{"formula": "H diffusion along the Σ3 (111)[1-10] symmetric tilt grain boundary in bcc W", "xc": "r²SCAN", "remark": "this method missed its lab check", "Arrhenius activation energy for diffusion along [1-10], including any point-defect formation term [eV]": 0.68, "Arrhenius activation energy for diffusion along [11-2], including any point-defect formation term [eV]": 0.68, "minimum activation energy over directions, referenced to bulk diffusion [eV]": 0.46, "difference between grain-boundary and bulk activation energies plus segregation energy (lowest-barrier direction) [eV]": -0.71}
{"formula": "Ti diffusion along the coincidence interface between Rh (111) and the Ta-terminated (0001) face of WC-type TaN", "case": "matched at 16:13 surface cells, rotated by 13.9°, TaN strained by 1.5% and 1.5%", "xc": "PBEsol", "remark": "the same calculation in r2SCAN missed its lab check; an idealized interface", "Arrhenius activation energy for diffusion along [-101], including any point-defect formation term [eV]": 3.34, "Arrhenius activation energy for diffusion along [1-21], including any point-defect formation term [eV]": 3.34, "minimum activation energy over directions, referenced to bulk diffusion [eV]": -0.73, "difference between grain-boundary and bulk activation energies plus segregation energy (lowest-barrier direction) [eV]": -0.60}
{"formula": "Cl diffusion along the coherent interface of Ir(111) with Ru(0001)", "case": "matched at 1:1 surface cells, rotated by 0°, Ru strained by 0.5% and 0.5%", "xc": "RPBE", "remark": "the same calculation in r2SCAN missed its lab check; an idealized interface", "Arrhenius activation energy for diffusion along [-101], including any point-defect formation term [eV]": 3.33, "Arrhenius activation energy for diffusion along [1-21], including any point-defect formation term [eV]": 3.33}
{"formula": "F diffusion along the coincidence interface of Mo(110) with Si-terminated 3C-SiC(111)", "case": "matched at 6:5 surface cells, rotated by 19.5°, SiC strained by 2.3% and 0.2%", "xc": "r²SCAN", "remark": "this method missed its lab check; an idealized interface", "Arrhenius activation energy for diffusion along [-111], including any point-defect formation term [eV]": 1.44, "Arrhenius activation energy for diffusion along [1-12], including any point-defect formation term [eV]": 1.78, "minimum activation energy over directions, referenced to bulk diffusion [eV]": 0.87, "difference between grain-boundary and bulk activation energies plus segregation energy (lowest-barrier direction) [eV]": -1.88}